Relaxed structures from a DFT study of atomic H adsorbed on Ir(111) precovered with 2.5 Me-amd per nm²

They can include metastable forms and reference structures, such as a clean host or a free molecule. Learned potentials proposed many of the starting structures, and made any amorphous part.

A slab (C16H37Ir150N8), relaxed in rev-vdW-DF2 with the first 100 atoms held:
211
Lattice="13.643 0 0 -6.8215 11.8152 0 0 0 30" pbc="T T F"
Ir 1.364 0.788 6
Ir 4.093 0.788 6
Ir 6.821 0.788 6
Ir 9.55 0.788 6
Ir 12.279 0.788 6
Ir 0 3.151 6
Ir 2.729 3.151 6
Ir 5.457 3.151 6
Ir 8.186 3.151 6
Ir 10.914 3.151 6
Ir -1.364 5.514 6
Ir 1.364 5.514 6
Ir 4.093 5.514 6
Ir 6.822 5.514 6
Ir 9.55 5.514 6
Ir -2.729 7.877 6
Ir 0 7.877 6
Ir 2.729 7.877 6
Ir 5.457 7.877 6
Ir 8.186 7.877 6
Ir -4.093 10.24 6
Ir -1.364 10.24 6
Ir 1.364 10.24 6
Ir 4.093 10.24 6
Ir 6.822 10.24 6
Ir 0 0 8.228
Ir 2.729 0 8.228
Ir 5.457 0 8.228
Ir 8.186 0 8.228
Ir 10.914 0 8.228
Ir -1.364 2.363 8.228
Ir 1.364 2.363 8.228
Ir 4.093 2.363 8.228
Ir 6.822 2.363 8.228
Ir 9.55 2.363 8.228
Ir -2.729 4.726 8.228
Ir 0 4.726 8.228
Ir 2.729 4.726 8.228
Ir 5.457 4.726 8.228
Ir 8.186 4.726 8.228
Ir -4.093 7.089 8.228
Ir -1.364 7.089 8.228
Ir 1.364 7.089 8.228
Ir 4.093 7.089 8.228
Ir 6.821 7.089 8.228
Ir -5.457 9.452 8.228
Ir -2.729 9.452 8.228
Ir 0 9.452 8.228
Ir 2.729 9.452 8.228
Ir 5.457 9.452 8.228
Ir 0 1.575 10.456
Ir 2.729 1.575 10.456
Ir 5.457 1.575 10.456
Ir 8.186 1.575 10.456
Ir 10.914 1.575 10.456
Ir -1.364 3.938 10.456
Ir 1.364 3.938 10.456
Ir 4.093 3.938 10.456
Ir 6.822 3.938 10.456
Ir 9.55 3.938 10.456
Ir -2.729 6.301 10.456
Ir 0 6.301 10.456
Ir 2.729 6.301 10.456
Ir 5.457 6.301 10.456
Ir 8.186 6.301 10.456
Ir -4.093 8.665 10.456
Ir -1.364 8.665 10.456
Ir 1.364 8.665 10.456
Ir 4.093 8.665 10.456
Ir 6.821 8.665 10.456
Ir -5.457 11.027 10.456
Ir -2.729 11.027 10.456
Ir 0 11.027 10.456
Ir 2.729 11.027 10.456
Ir 5.457 11.027 10.456
Ir 1.364 0.788 12.684
Ir 4.093 0.788 12.684
Ir 6.821 0.788 12.684
Ir 9.55 0.788 12.684
Ir 12.279 0.788 12.684
Ir 0 3.151 12.684
Ir 2.729 3.151 12.684
Ir 5.457 3.151 12.684
Ir 8.186 3.151 12.684
Ir 10.914 3.151 12.684
Ir -1.364 5.514 12.684
Ir 1.364 5.514 12.684
Ir 4.093 5.514 12.684
Ir 6.822 5.514 12.684
Ir 9.55 5.514 12.684
Ir -2.729 7.877 12.684
Ir 0 7.877 12.684
Ir 2.729 7.877 12.684
Ir 5.457 7.877 12.684
Ir 8.186 7.877 12.684
Ir -4.093 10.24 12.684
Ir -1.364 10.24 12.684
Ir 1.364 10.24 12.684
Ir 4.093 10.24 12.684
Ir 6.822 10.24 12.684
Ir 8.186 0.001 14.908
Ir 9.542 2.349 14.92
Ir 1.365 2.361 14.879
Ir 4.101 2.381 14.915
Ir 6.836 2.35 14.917
Ir 12.273 2.363 14.885
Ir -2.722 4.742 14.921
Ir -0.005 4.748 14.92
Ir 2.747 4.718 14.916
Ir 5.457 4.723 14.908
Ir 8.195 4.72 14.885
Ir -4.077 7.085 14.914
Ir -1.366 7.088 14.908
Ir 1.351 7.081 14.914
Ir 4.108 7.079 14.91
Ir 6.811 7.077 14.913
Ir 0.003 9.45 14.878
Ir -5.453 9.466 14.911
Ir -2.731 9.469 14.914
Ir 2.726 9.467 14.914
Ir 5.46 9.45 14.886
Ir -6.804 11.807 14.915
Ir -4.091 11.814 14.908
Ir -1.382 11.809 14.914
Ir 4.074 11.811 14.923
Ir 6.849 3.931 17.05
Ir 2.719 6.33 17.047
Ir 0.017 1.583 17.067
Ir 2.725 1.604 17.05
Ir 5.457 1.578 17.066
Ir 10.964 1.553 17.086
Ir -1.324 3.906 17.089
Ir 1.358 3.919 17.058
Ir 9.522 3.957 17.089
Ir 8.187 6.29 17.058
Ir -4.107 8.637 17.057
Ir -1.351 8.693 17.053
Ir 1.35 8.669 17.069
Ir 4.099 8.663 17.058
Ir 6.82 8.668 17.062
Ir -0.02 11.007 17.05
Ir 5.457 11.018 17.057
Ir 8.175 1.565 17.192
Ir 4.088 3.951 17.198
Ir -2.727 6.316 17.19
Ir -0.001 6.3 17.19
Ir 5.447 6.307 17.204
Ir -5.454 11.02 17.2
Ir -2.738 11.022 17.195
Ir 2.728 11.028 17.199
H 10.89 3.174 18.137
N 8.276 1.409 19.248
N -0.185 6.311 19.239
N -2.524 6.373 19.241
N 4.182 4.105 19.254
N 5.371 6.125 19.26
N -2.921 11.015 19.251
N -5.263 11.065 19.251
N 2.592 11.176 19.252
H 2.791 2.554 19.426
H 7.647 3.394 19.414
H 1.828 5.785 19.431
H 6.135 8.063 19.428
H 3.871 9.534 19.425
H -0.895 10.532 19.427
H 6.324 10.757 19.436
H 9.08 5.991 19.458
C 8.766 0.342 19.89
C 4.85 5.071 19.898
C -1.351 6.468 19.876
C -4.09 11.142 19.89
C 7.716 2.496 20.047
C 3.545 3.058 20.05
C 1.039 6.255 20.037
C 9.895 6.46 20.031
C -1.698 10.96 20.047
C 7.155 11.146 20.043
C 5.973 7.184 20.069
C 3.169 10.101 20.054
H -4.041 7.513 20.213
H 0.082 0.378 20.297
H 1.396 7.267 20.311
H 5.455 0.155 20.359
H 4.274 2.288 20.368
H 6.692 2.262 20.396
H 2.396 9.387 20.399
H 6.961 6.888 20.469
H 8.353 2.742 20.914
H 3.031 3.465 20.937
H 0.905 5.65 20.949
H 5.318 7.484 20.906
H -1.813 10.321 20.94
H 3.724 10.489 20.926
H 9.985 5.926 20.992
H 7.218 10.544 20.965
C 8.573 0.229 21.388
C 5.032 4.964 21.398
C -1.342 6.796 21.354
C -4.093 11.402 21.383
H -0.416 7.309 21.633
H -2.18 7.457 21.604
H 3.665 0.053 21.706
H 1.907 0.262 21.652
H 7.69 0.786 21.717
H 5.044 3.917 21.72
H 5.977 5.422 21.709
H 1.616 10.997 21.682
H 9.444 0.621 21.939
H 4.218 5.474 21.942
H -1.429 5.891 21.978
H -4.224 10.471 21.96

A slab (C16H37Ir150N8), relaxed in rev-vdW-DF2 with the first 100 atoms held:
211
Lattice="13.643 0 0 -6.8215 11.8152 0 0 0 30" pbc="T T F"
Ir 1.364 0.788 6
Ir 4.093 0.788 6
Ir 6.821 0.788 6
Ir 9.55 0.788 6
Ir 12.279 0.788 6
Ir 0 3.151 6
Ir 2.729 3.151 6
Ir 5.457 3.151 6
Ir 8.186 3.151 6
Ir 10.914 3.151 6
Ir -1.364 5.514 6
Ir 1.364 5.514 6
Ir 4.093 5.514 6
Ir 6.822 5.514 6
Ir 9.55 5.514 6
Ir -2.729 7.877 6
Ir 0 7.877 6
Ir 2.729 7.877 6
Ir 5.457 7.877 6
Ir 8.186 7.877 6
Ir -4.093 10.24 6
Ir -1.364 10.24 6
Ir 1.364 10.24 6
Ir 4.093 10.24 6
Ir 6.822 10.24 6
Ir 0 0 8.228
Ir 2.729 0 8.228
Ir 5.457 0 8.228
Ir 8.186 0 8.228
Ir 10.914 0 8.228
Ir -1.364 2.363 8.228
Ir 1.364 2.363 8.228
Ir 4.093 2.363 8.228
Ir 6.822 2.363 8.228
Ir 9.55 2.363 8.228
Ir -2.729 4.726 8.228
Ir 0 4.726 8.228
Ir 2.729 4.726 8.228
Ir 5.457 4.726 8.228
Ir 8.186 4.726 8.228
Ir -4.093 7.089 8.228
Ir -1.364 7.089 8.228
Ir 1.364 7.089 8.228
Ir 4.093 7.089 8.228
Ir 6.821 7.089 8.228
Ir -5.457 9.452 8.228
Ir -2.729 9.452 8.228
Ir 0 9.452 8.228
Ir 2.729 9.452 8.228
Ir 5.457 9.452 8.228
Ir 0 1.575 10.456
Ir 2.729 1.575 10.456
Ir 5.457 1.575 10.456
Ir 8.186 1.575 10.456
Ir 10.914 1.575 10.456
Ir -1.364 3.938 10.456
Ir 1.364 3.938 10.456
Ir 4.093 3.938 10.456
Ir 6.822 3.938 10.456
Ir 9.55 3.938 10.456
Ir -2.729 6.301 10.456
Ir 0 6.301 10.456
Ir 2.729 6.301 10.456
Ir 5.457 6.301 10.456
Ir 8.186 6.301 10.456
Ir -4.093 8.665 10.456
Ir -1.364 8.665 10.456
Ir 1.364 8.665 10.456
Ir 4.093 8.665 10.456
Ir 6.821 8.665 10.456
Ir -5.457 11.027 10.456
Ir -2.729 11.027 10.456
Ir 0 11.027 10.456
Ir 2.729 11.027 10.456
Ir 5.457 11.027 10.456
Ir 1.364 0.788 12.684
Ir 4.093 0.788 12.684
Ir 6.821 0.788 12.684
Ir 9.55 0.788 12.684
Ir 12.279 0.788 12.684
Ir 0 3.151 12.684
Ir 2.729 3.151 12.684
Ir 5.457 3.151 12.684
Ir 8.186 3.151 12.684
Ir 10.914 3.151 12.684
Ir -1.364 5.514 12.684
Ir 1.364 5.514 12.684
Ir 4.093 5.514 12.684
Ir 6.822 5.514 12.684
Ir 9.55 5.514 12.684
Ir -2.729 7.877 12.684
Ir 0 7.877 12.684
Ir 2.729 7.877 12.684
Ir 5.457 7.877 12.684
Ir 8.186 7.877 12.684
Ir -4.093 10.24 12.684
Ir -1.364 10.24 12.684
Ir 1.364 10.24 12.684
Ir 4.093 10.24 12.684
Ir 6.822 10.24 12.684
Ir 5.458 0.018 14.906
Ir 8.187 0.008 14.895
Ir 10.912 0.004 14.88
Ir 6.813 2.349 14.931
Ir 1.367 2.361 14.883
Ir 4.095 2.359 14.912
Ir 9.542 2.386 14.934
Ir 12.274 2.362 14.884
Ir 2.742 4.714 14.919
Ir 5.448 4.709 14.916
Ir 8.184 4.724 14.911
Ir 10.897 4.72 14.918
Ir 0.005 4.751 14.915
Ir -1.349 7.081 14.913
Ir 1.363 7.089 14.906
Ir 4.093 7.09 14.877
Ir 6.842 7.077 14.91
Ir 9.533 7.097 14.948
Ir -5.453 9.448 14.923
Ir -2.74 9.439 14.907
Ir 0.019 9.449 14.912
Ir 2.714 9.444 14.92
Ir 5.46 9.451 14.883
Ir -6.807 11.802 14.915
Ir -4.106 11.802 14.911
Ir 6.816 3.943 17.047
Ir -2.705 6.31 17.049
Ir 2.758 6.299 17.047
Ir -1.368 8.691 17.05
Ir -2.707 11.043 17.048
Ir -0.008 1.592 17.064
Ir 2.686 1.567 17.059
Ir 8.197 1.56 17.144
Ir 10.939 1.555 17.066
Ir -1.347 3.917 17.058
Ir 1.356 3.918 17.069
Ir 5.436 6.314 17.056
Ir 4.11 8.657 17.073
Ir 6.771 8.661 17.059
Ir 0.002 11.022 17.054
Ir 2.75 11.037 17.062
Ir 5.436 11.017 17.067
Ir 5.449 1.579 17.197
Ir 4.09 3.937 17.193
Ir 9.57 3.95 17.192
Ir 0 6.307 17.194
Ir 8.179 6.292 17.191
Ir -4.073 8.694 17.189
Ir 1.361 8.667 17.197
Ir -5.457 11.021 17.193
H 8.206 1.542 18.747
N 5.272 1.693 19.246
N 4.179 3.764 19.248
N 9.471 4.136 19.248
N 8.099 6.032 19.235
N 0.099 6.477 19.248
N 1.316 8.477 19.248
N -4.015 8.924 19.239
N -5.351 10.845 19.25
H 6.541 0.044 19.437
H -1.394 5.036 19.441
H -3.052 7.081 19.433
H -0.091 0.399 19.47
H 11.049 2.788 19.49
H 3.558 5.748 19.456
H 7.156 7.886 19.462
H 2.044 10.428 19.451
C 4.614 2.668 19.883
C 8.643 4.986 19.867
C 0.805 7.418 19.886
C -4.566 9.964 19.879
C 0.767 0.033 20.049
C 5.784 0.573 20.032
C 3.544 4.815 20.039
C -0.576 5.455 20.044
C 7.237 6.929 20
C -3.152 8.022 19.996
C 1.999 9.499 20.04
C 10.187 3.157 20.064
H 6.21 6.525 20.091
H -2.133 8.44 20.117
H 2.485 4.574 20.25
H 1.412 0.907 20.266
H 9.557 2.279 20.297
H 0.1 4.614 20.297
H 3.043 9.21 20.264
H -1.836 11.658 20.265
H 6.264 0.91 20.966
H 10.561 3.603 21.002
H 4.075 4.998 20.989
H -1.01 5.869 20.969
H 7.642 7.132 21.006
H -3.572 7.782 20.988
H 1.464 9.717 20.979
H -6.438 11.425 20.991
C 8.282 4.736 21.317
C 4.323 2.516 21.362
C 1.058 7.271 21.373
C -4.265 10.159 21.351
H 7.236 5.013 21.499
H 4.252 1.459 21.639
H 3.371 2.994 21.62
H 8.399 3.678 21.57
H 2.051 7.656 21.631
H -3.229 9.873 21.57
H -4.394 11.205 21.645
H 1.014 6.221 21.677
H 5.11 2.974 21.985
H 8.908 5.323 22.011
H 0.318 7.828 21.973
H -4.923 9.544 21.988

A slab (C16H37Ir150N8), relaxed in rev-vdW-DF2 with the first 100 atoms held:
211
Lattice="13.643 0 0 -6.8215 11.8152 0 0 0 30" pbc="T T F"
Ir 1.364 0.788 6
Ir 4.093 0.788 6
Ir 6.821 0.788 6
Ir 9.55 0.788 6
Ir 12.279 0.788 6
Ir 0 3.151 6
Ir 2.729 3.151 6
Ir 5.457 3.151 6
Ir 8.186 3.151 6
Ir 10.914 3.151 6
Ir -1.364 5.514 6
Ir 1.364 5.514 6
Ir 4.093 5.514 6
Ir 6.822 5.514 6
Ir 9.55 5.514 6
Ir -2.729 7.877 6
Ir 0 7.877 6
Ir 2.729 7.877 6
Ir 5.457 7.877 6
Ir 8.186 7.877 6
Ir -4.093 10.24 6
Ir -1.364 10.24 6
Ir 1.364 10.24 6
Ir 4.093 10.24 6
Ir 6.822 10.24 6
Ir 0 0 8.228
Ir 2.729 0 8.228
Ir 5.457 0 8.228
Ir 8.186 0 8.228
Ir 10.914 0 8.228
Ir -1.364 2.363 8.228
Ir 1.364 2.363 8.228
Ir 4.093 2.363 8.228
Ir 6.822 2.363 8.228
Ir 9.55 2.363 8.228
Ir -2.729 4.726 8.228
Ir 0 4.726 8.228
Ir 2.729 4.726 8.228
Ir 5.457 4.726 8.228
Ir 8.186 4.726 8.228
Ir -4.093 7.089 8.228
Ir -1.364 7.089 8.228
Ir 1.364 7.089 8.228
Ir 4.093 7.089 8.228
Ir 6.821 7.089 8.228
Ir -5.457 9.452 8.228
Ir -2.729 9.452 8.228
Ir 0 9.452 8.228
Ir 2.729 9.452 8.228
Ir 5.457 9.452 8.228
Ir 0 1.575 10.456
Ir 2.729 1.575 10.456
Ir 5.457 1.575 10.456
Ir 8.186 1.575 10.456
Ir 10.914 1.575 10.456
Ir -1.364 3.938 10.456
Ir 1.364 3.938 10.456
Ir 4.093 3.938 10.456
Ir 6.822 3.938 10.456
Ir 9.55 3.938 10.456
Ir -2.729 6.301 10.456
Ir 0 6.301 10.456
Ir 2.729 6.301 10.456
Ir 5.457 6.301 10.456
Ir 8.186 6.301 10.456
Ir -4.093 8.665 10.456
Ir -1.364 8.665 10.456
Ir 1.364 8.665 10.456
Ir 4.093 8.665 10.456
Ir 6.821 8.665 10.456
Ir -5.457 11.027 10.456
Ir -2.729 11.027 10.456
Ir 0 11.027 10.456
Ir 2.729 11.027 10.456
Ir 5.457 11.027 10.456
Ir 1.364 0.788 12.684
Ir 4.093 0.788 12.684
Ir 6.821 0.788 12.684
Ir 9.55 0.788 12.684
Ir 12.279 0.788 12.684
Ir 0 3.151 12.684
Ir 2.729 3.151 12.684
Ir 5.457 3.151 12.684
Ir 8.186 3.151 12.684
Ir 10.914 3.151 12.684
Ir -1.364 5.514 12.684
Ir 1.364 5.514 12.684
Ir 4.093 5.514 12.684
Ir 6.822 5.514 12.684
Ir 9.55 5.514 12.684
Ir -2.729 7.877 12.684
Ir 0 7.877 12.684
Ir 2.729 7.877 12.684
Ir 5.457 7.877 12.684
Ir 8.186 7.877 12.684
Ir -4.093 10.24 12.684
Ir -1.364 10.24 12.684
Ir 1.364 10.24 12.684
Ir 4.093 10.24 12.684
Ir 6.822 10.24 12.684
Ir 2.727 0.003 14.908
Ir 8.19 0.024 14.916
Ir -1.363 2.367 14.881
Ir 1.382 2.357 14.916
Ir 4.076 2.372 14.947
Ir 6.836 2.356 14.916
Ir 9.549 2.361 14.907
Ir 0.003 4.733 14.894
Ir 2.729 4.725 14.924
Ir 5.444 4.714 14.908
Ir 8.204 4.717 14.908
Ir 10.906 4.716 14.916
Ir -4.085 7.091 14.887
Ir -1.358 7.086 14.89
Ir 1.371 7.071 14.933
Ir 4.077 7.077 14.913
Ir 6.82 7.106 14.907
Ir 0.002 9.448 14.881
Ir 2.728 9.447 14.887
Ir 5.457 9.449 14.909
Ir 8.174 9.442 14.913
Ir -2.728 9.474 14.922
Ir -1.381 11.81 14.915
Ir 4.104 11.803 14.917
Ir 6.809 11.804 14.91
Ir 5.478 1.579 17.05
Ir 10.942 1.568 17.047
Ir 6.819 3.967 17.05
Ir 5.487 6.321 17.049
Ir -5.458 11.019 17.041
Ir -0.021 1.584 17.057
Ir -1.354 3.918 17.069
Ir 1.321 3.924 17.061
Ir -2.732 6.322 17.06
Ir 8.196 6.306 17.055
Ir -4.085 8.65 17.067
Ir -1.357 8.657 17.062
Ir 1.356 8.69 17.067
Ir 4.06 8.659 17.058
Ir 0.012 11.007 17.06
Ir 2.719 11.01 17.07
Ir 2.72 1.563 17.191
Ir 8.183 1.58 17.195
Ir 9.545 3.939 17.197
Ir 4.114 3.968 17.189
Ir -0.027 6.29 17.159
Ir 2.745 6.299 17.194
Ir 6.831 8.671 17.2
Ir -2.722 11.029 17.194
Ir 5.458 11.023 17.194
H -0.086 6.234 18.761
N 2.628 1.298 19.235
N 8.274 1.75 19.249
N 9.514 3.738 19.248
N 4.172 4.196 19.238
N 5.535 10.848 19.249
N -2.866 11.185 19.25
N 2.917 6.173 19.251
N 6.71 8.823 19.252
H 6.772 0.315 19.443
H 5.08 2.325 19.433
H 11.655 0.99 19.454
H 1.73 3.172 19.469
H 10.283 5.672 19.451
H 8.123 7.298 19.452
H 1.543 7.735 19.455
H -1.337 9.785 19.509
C 3.134 0.229 19.864
C 8.993 2.684 19.886
C 3.674 5.265 19.875
C 6.017 9.775 19.887
C 11.676 0.057 20.037
C 7.59 0.735 20.046
C 1.776 2.208 19.996
C 5.008 3.269 19.994
C 10.226 4.742 20.037
C 2.338 7.258 20.043
C 7.321 7.759 20.047
C -2.225 10.143 20.05
H 0.738 1.828 20.064
H 6.04 3.657 20.113
H -2.376 4.431 20.247
H -2.89 9.269 20.19
H 3.804 11.588 20.243
H 6.594 6.959 20.287
H 3.088 8.038 20.275
H 1.439 11.709 20.308
H 12.195 0.261 20.989
H 7.153 1.157 20.967
H 2.169 2.389 21.011
H 4.583 3.042 20.988
H 9.708 4.966 20.984
H 1.886 6.884 20.977
H 7.768 8.144 20.979
H -1.9 10.523 21.033
C 4.011 5.455 21.34
C -4.095 11.78 21.299
C 9.248 2.532 21.372
C 5.74 9.621 21.369
H 1.687 0.274 21.459
H 5.046 5.15 21.537
H -4.02 10.714 21.536
H 10.252 2.893 21.625
H 3.907 6.502 21.64
H 4.755 10.032 21.62
H 9.181 1.484 21.678
H 5.746 8.566 21.662
H 3.354 0.517 22.02
H 8.525 3.108 21.974
H 3.356 4.851 21.99
H 6.489 10.146 21.986

A slab (C16H37Ir150N8), relaxed in rev-vdW-DF2 with the first 100 atoms held:
211
Lattice="13.643 0 0 -6.8215 11.8152 0 0 0 30" pbc="T T F"
Ir 1.364 0.788 6
Ir 4.093 0.788 6
Ir 6.821 0.788 6
Ir 9.55 0.788 6
Ir 12.279 0.788 6
Ir 0 3.151 6
Ir 2.729 3.151 6
Ir 5.457 3.151 6
Ir 8.186 3.151 6
Ir 10.914 3.151 6
Ir -1.364 5.514 6
Ir 1.364 5.514 6
Ir 4.093 5.514 6
Ir 6.822 5.514 6
Ir 9.55 5.514 6
Ir -2.729 7.877 6
Ir 0 7.877 6
Ir 2.729 7.877 6
Ir 5.457 7.877 6
Ir 8.186 7.877 6
Ir -4.093 10.24 6
Ir -1.364 10.24 6
Ir 1.364 10.24 6
Ir 4.093 10.24 6
Ir 6.822 10.24 6
Ir 0 0 8.228
Ir 2.729 0 8.228
Ir 5.457 0 8.228
Ir 8.186 0 8.228
Ir 10.914 0 8.228
Ir -1.364 2.363 8.228
Ir 1.364 2.363 8.228
Ir 4.093 2.363 8.228
Ir 6.822 2.363 8.228
Ir 9.55 2.363 8.228
Ir -2.729 4.726 8.228
Ir 0 4.726 8.228
Ir 2.729 4.726 8.228
Ir 5.457 4.726 8.228
Ir 8.186 4.726 8.228
Ir -4.093 7.089 8.228
Ir -1.364 7.089 8.228
Ir 1.364 7.089 8.228
Ir 4.093 7.089 8.228
Ir 6.821 7.089 8.228
Ir -5.457 9.452 8.228
Ir -2.729 9.452 8.228
Ir 0 9.452 8.228
Ir 2.729 9.452 8.228
Ir 5.457 9.452 8.228
Ir 0 1.575 10.456
Ir 2.729 1.575 10.456
Ir 5.457 1.575 10.456
Ir 8.186 1.575 10.456
Ir 10.914 1.575 10.456
Ir -1.364 3.938 10.456
Ir 1.364 3.938 10.456
Ir 4.093 3.938 10.456
Ir 6.822 3.938 10.456
Ir 9.55 3.938 10.456
Ir -2.729 6.301 10.456
Ir 0 6.301 10.456
Ir 2.729 6.301 10.456
Ir 5.457 6.301 10.456
Ir 8.186 6.301 10.456
Ir -4.093 8.665 10.456
Ir -1.364 8.665 10.456
Ir 1.364 8.665 10.456
Ir 4.093 8.665 10.456
Ir 6.821 8.665 10.456
Ir -5.457 11.027 10.456
Ir -2.729 11.027 10.456
Ir 0 11.027 10.456
Ir 2.729 11.027 10.456
Ir 5.457 11.027 10.456
Ir 1.364 0.788 12.684
Ir 4.093 0.788 12.684
Ir 6.821 0.788 12.684
Ir 9.55 0.788 12.684
Ir 12.279 0.788 12.684
Ir 0 3.151 12.684
Ir 2.729 3.151 12.684
Ir 5.457 3.151 12.684
Ir 8.186 3.151 12.684
Ir 10.914 3.151 12.684
Ir -1.364 5.514 12.684
Ir 1.364 5.514 12.684
Ir 4.093 5.514 12.684
Ir 6.822 5.514 12.684
Ir 9.55 5.514 12.684
Ir -2.729 7.877 12.684
Ir 0 7.877 12.684
Ir 2.729 7.877 12.684
Ir 5.457 7.877 12.684
Ir 8.186 7.877 12.684
Ir -4.093 10.24 12.684
Ir -1.364 10.24 12.684
Ir 1.364 10.24 12.684
Ir 4.093 10.24 12.684
Ir 6.822 10.24 12.684
Ir 5.467 0.018 14.919
Ir 8.186 0.02 14.922
Ir -1.347 2.351 14.909
Ir 1.35 2.353 14.912
Ir 4.109 2.357 14.914
Ir 6.825 2.362 14.909
Ir 9.533 2.353 14.915
Ir 0.005 4.74 14.914
Ir 2.728 4.74 14.912
Ir 5.456 4.725 14.881
Ir 8.191 4.741 14.914
Ir 10.914 4.721 14.877
Ir -4.092 7.09 14.907
Ir -1.348 7.081 14.918
Ir 1.364 7.092 14.922
Ir 4.077 7.082 14.913
Ir 6.838 7.082 14.912
Ir -5.442 9.441 14.914
Ir -2.74 9.435 14.915
Ir -0.001 9.455 14.887
Ir 2.729 9.452 14.884
Ir 5.461 9.466 14.914
Ir -4.088 11.811 14.884
Ir 4.107 11.802 14.924
Ir 6.821 11.811 14.908
Ir 6.806 3.97 17.049
Ir 2.723 1.565 17.059
Ir 10.897 1.603 17.051
Ir -1.385 3.94 17.06
Ir 1.381 3.906 17.052
Ir 4.099 3.94 17.061
Ir 9.57 3.946 17.069
Ir -2.711 6.272 17.051
Ir 5.458 6.3 17.058
Ir -1.367 8.661 17.067
Ir 1.367 8.672 17.084
Ir 4.091 8.66 17.061
Ir 6.8 8.67 17.055
Ir -5.428 11.027 17.053
Ir -2.726 11.026 17.062
Ir -0.037 10.999 17.091
Ir 2.751 11.028 17.083
Ir -0.002 1.576 17.198
Ir 5.457 1.58 17.195
Ir 8.181 1.591 17.188
Ir 0.002 6.292 17.191
Ir 2.728 6.287 17.2
Ir 8.181 6.314 17.198
Ir -4.103 8.669 17.198
Ir 5.457 11.033 17.195
H 1.363 10.258 18.157
N -0.113 1.421 19.248
N 5.663 1.629 19.249
N 8.004 1.58 19.241
N 0.187 6.305 19.246
N 8.324 6.445 19.25
N 5.625 11.161 19.247
N 2.53 6.278 19.254
N -4.213 8.509 19.252
H 10.006 1.007 19.417
H 3.611 1.3 19.446
H 0.384 3.442 19.437
H 7.052 4.798 19.435
H 4.566 5.845 19.429
H -1.866 5.961 19.436
H -3.724 10.53 19.438
H 4.318 9.548 19.459
C 13.095 0.327 19.884
C 6.838 1.705 19.885
C 1.358 6.392 19.889
C 8.968 7.428 19.89
C 9.229 1.483 20.034
C 4.442 1.7 20.047
C 7.796 5.337 20.041
C -1.04 6.374 20.035
C 5.118 10.04 20.034
C 0.402 2.53 20.051
C 3.748 6.22 20.061
C -3.691 9.617 20.051
H 5.904 9.281 20.215
H 9.611 2.48 20.326
H 4.18 2.746 20.303
H 8.591 4.613 20.303
H -1.302 7.421 20.283
H -2.633 9.458 20.337
H 1.451 2.365 20.363
H 4.049 7.218 20.43
H 9.086 0.861 20.933
H -0.222 2.71 20.944
H 3.637 5.532 20.917
H 4.517 1.101 20.97
H 7.3 5.687 20.963
H -0.968 5.783 20.964
H -4.295 9.795 20.956
H 4.691 10.37 20.995
C 13.374 0.18 21.366
C 6.842 1.972 21.376
C 1.351 6.647 21.382
C 9.202 7.293 21.381
H 6.021 2.647 21.646
H 9.388 6.245 21.646
H 6.736 10.944 21.618
H 0.618 0.753 21.656
H 7.779 2.443 21.689
H 2.276 7.135 21.702
H 0.516 7.302 21.655
H -3.572 7.878 21.699
H 12.528 0.529 21.983
H 6.718 1.044 21.958
H 1.246 5.711 21.956
H 8.331 7.634 21.965
